Task: estimate the PBEsol on rescaled r2SCAN geometries result for interstitial F in Ta4N3 (space group I4/mmm) (under 1 bar of F2, if no compound forms) (remark: not checked against measurements).
Answer: log10 of the solubility in F atoms per host atom (100 °C) -5.3, log10 of the solubility in F atoms per host atom (400 °C) -4.9 and log10 of the solubility in F atoms per host atom (800 °C) -4.6